Calculated properties

Crystal	Space group	Case	Method	Remark	Result	measured
Ti3VMo	C2/m	(311) face	r²SCAN	-	surface energy 2.16 J/m²	-
RbBiZnTe3	Cmcm	(010) face	r²SCAN+rVV10	about 1.6 eV more on a face of like energy	semilocal electron affinity 2.72 eV; semilocal ionisation energy 3.32 eV	-
Sb2Se	P-3m1	-	HSE	without spin-orbit coupling	theoretical band gap 0.00 eV	-
ScP	P63/mmc	-	r²SCAN	-	density 3.29 g/cm³; energy above competing phases 57 meV/atom; cohesive energy 5.34 eV/atom; states at Fermi level 0.11 per eV per atom	ScP (Fm-3m): cohesive energy 1062 kJ/mol (heats of formation); ScP (NaCl type, Fm-3m): density 3.365 g/cm³ (powder, x-ray density)
RuMo7S16	Amm2	-	r²SCAN+rVV10	-	magnetic moment 0.00 μB per atom	-
Mg4Ti5MoO16	P1	(11-2) surface	r²SCAN	may be polar	surface energy 1.19 J/m²	-
CaPtP	Pmc21	-	r²SCAN	-	density 7.47 g/cm³; energy above competing phases -101 meV/atom; cohesive energy 5.01 eV/atom; states at Fermi level 0.05 per eV per atom	-
Ni2V4O9	P-1	-	HSE	-	theoretical band gap 1.65 eV	-
Na4CoO3	Cc	-	r²SCAN+rVV10	-	shear modulus 22 GPa; Young's modulus 57 GPa	-
Zn2AsN3	Cmc21	-	HSE	-	magnetic moment 0.00 μB per atom	-
BaLa2ZnO5	I4/mcm	(001) face	the study of adsorption in HSE06+D4 (starting from r²SCAN's structures)	-	adsorption energy of F by HSE06+D4 -0.378 eV	-
La4YIrSb2	Pnma	-	r²SCAN	-	density 7.34 g/cm³; energy above competing phases -2 meV/atom; cohesive energy 5.10 eV/atom; states at Fermi level 0.73 per eV per atom	-
Hg12Sn	Im-3	-	r²SCAN+rVV10	-	density 13.01 g/cm³; cohesive energy 0.92 eV/atom; states at Fermi level 0.21 per eV per atom	-
V2Sb	I4/mmm	without spin polarization	r²SCAN	-	theoretical band gap 0.00 eV	-
TbCu4Au	F-43m	-	r²SCAN	-	density 11.50 g/cm³; energy above competing phases -22 meV/atom; states at Fermi level 0.51 per eV per atom	-
Ba2Sn3S8	C2/m	(201) face	r²SCAN	-	surface energy 0.35 J/m²	-
K2PbO2	P-1	-	r²SCAN+rVV10	-	density 4.84 g/cm³; energy above competing phases -8 meV/atom; cohesive energy 3.57 eV/atom	-
Sc2MnOs3	P63/mmc	-	r²SCAN	-	formation energy -0.43 eV per atom	-
Pd2PtBi	Pmma	-	MS2	-	magnetic moment 0.00 μB per atom	-
Y4As2O	I4/mmm	-	r²SCAN	-	magnetic moment 0.00 μB per atom	-
Mn4FeAl5	P4/m	-	r²SCAN	-	mean energy of a set of vacancies 1.77 eV	-
Cu2HgSiTe3Se	Cm	-	r²SCANh	-	theoretical least direct gap 0.78 eV; theoretical band gap with spin-orbit coupling 0.57 eV; density 6.40 g/cm³; energy above competing phases 16 meV/atom	-
ScZr2Si2	P4/mbm	-	r²SCAN	-	elongation of the equilibrium shape 1.05; flatness of the equilibrium shape 1; share of the equilibrium shape on its main form of face 37 %; mean surface energy of the equilibrium shape 1.84 J/m²; formation energy of a 5 nm particle -0.606 eV per atom; sphericity of the equilibrium shape 0.96	-
CaRh2O4	Pnma	-	DD-r²SCANH with spin-orbit coupling	-	theoretical band gap 2.54 eV	-
Y2MnFeO6	P21/c	-	r²SCAN+U	-	density 5.65 g/cm³; energy above competing phases 20 meV/atom	-
Mg2GaPN4	Pc	-	r²SCAN+rVV10	-	bulk modulus 174 GPa	-
Ba3MgTaNbO9	P3m1	-	r²SCAN	-	electronic permittivity 4.37; lowest optical vibration at Γ 100 cm⁻¹; highest vibration at Γ, with the longitudinal shift 803 cm⁻¹	-
ZrSi2	Cmcm	-	GGA-PBEsol	-	magnetic moment 0.00 μB per atom	-
TaRhSi	Pnma	-	r²SCAN+rVV10	-	bulk modulus 261 GPa	-
SrTe2	I4/mcm	-	r²SCAN	-	bulk modulus 35 GPa	-
YZn8In7Al8O32	C2/m	-	r²SCANh	-	theoretical band gap 3.31 eV	-
TmZr5	P-62m	(11-22) face	r²SCAN	-	surface energy 1.76 J/m²	-